DFT results

Calculations on the triclinic Lu4Hf3O12 (110) surface in P-1 (7.8 Å thick layer) with HSE06 yield an IP of 7.01 eV.
With PET-OMat-S (machine-learned potential), we obtain for a neutral native As interstitial (As_i) in tetragonal Ga4AsSb3 in P-4m2 (32-atom cell, chemical potentials of the pure elements) a defect formation energy of 2.32 eV.
Calculations on Li on the Zn site (Li_Zn) in tetragonal ScHfRhZn in P4mm (substituted fraction x = 1/8) with r2SCAN yield a lattice constant a of 3.262 Å, a cell length c of 6.615 Å, an average distance from the dopant site to its 8 nearest neighbors of 2.873 Å and a relative change in volume per atom of 0.271 %.
With HSE06, we obtain for LaInAl in P31m a N(E) within ~0.4 eV of EF of 0.481 states/eV per atom.
With HSEsol, we obtain for NbSn3S8 in P2/m a calculated band gap of 0.00 eV.
With HSE06, we obtain for tetragonal MgHfZn in P4/nmm a calculated band gap of 0.00 eV.
With HSE06, we obtain for hexagonal La2Cu3Al in P6_3/mmc a calculated band gap of 0.00 eV.
With LDA, we obtain for Cd on the Zn site (Cd_Zn) in hexagonal LaZnIn in P6_3mc (substituted fraction x = 1/8) a N(E) within ~0.4 eV of EF of 0.384 states/eV per atom.
With SevenNet-l3i5 (machine-learned potential), we obtain for tetragonal Na2TlPO4 in I-42m a formation energy per atom of -1.96 eV per atom.
With PBEsol+DMFT, we obtain for orthorhombic VCo2Sn3 in Cmmm a calculated band gap of 0.00 eV.
With HSE06, we obtain for Cu2CdGeSeTe3 in Cm a calculated band gap of 0.76 eV.
Calculations on the (100) face of tetragonal UNCl (uranium nitride chloride) in P4/nmm (11.4 Å thick layer) with r2SCAN (remark: doubtful: it includes the strain energy of another functional's geometry) yield a surface energy per unit area of 0.79 J/m2.
With HSE06, we obtain for Bi on the In site (Bi_In) in α′-Ag3In (substituted fraction x = 1/8) (remark: doubtful) a N(E) within ~0.4 eV of EF of 0.289 states/eV per atom.
With r2SCAN, we obtain for trigonal Al8AsSb7 in P3m1 a lattice constant a of 4.312 Å and a cell length c of 28.43 Å.
With PBEsol, we obtain for the hexagonal Hf2GaN (10-10) surface in P6_3/mmc (13.8 Å thick layer) a N(E) within ~0.2 eV of EF of 0.503 states/eV per atom.
Calculations on a film, in (10-10) orientation, of Mg5Bi (t_film ≈ 8 Å, surface ∥ parent {11-20}_hex, Al replacing the outermost Mg) with LDA (remark: doubtful) yield a N(E) within ~0.2 eV of EF of 0.317 states/eV per atom.